Computed values

Crystal & Space group & Case & Method & Niobium Bader net charge in the minimum-energy state [e] & m_Nb, lowest-energy state [Bohr magnetons] & Defect-induced volume change upon relaxation, lowest-energy state [Å^3] & Minimum Nb-Si distance in the ground state [Å] & Minimum Nb-Ir distance in the ground state [Å] \\
\hline
IrSi & Pnma & Nb migration by the vacancy mechanism, on Ir's site, paired with a vacancy of Ir, axes b < a < c & DFT (r2SCAN) & 1.33 & 0 & 0.2 & 2.53 & 2.67 \\